{"formula": "orthorhombic TaNb2Au", "sg": "Cmmm", "case": "(001) surface", "xc": "the study of adsorption in HSE06 (starting from r²SCAN's structures)", "ΔE_H* (HSE06) [eV]": -0.72, "adsorption energy E_ads of CH3 calculated with the HSE06 hybrid functional [eV]": 1.25, "HSE06 adsorption energy difference E_ads(H) − E_ads(CH3) [eV]": -1.97}